Sr2Bi2ZnTi3O12 in #146, (10-11) surface plane by DFT (r2SCAN) → γ_surf 0.92 J m-2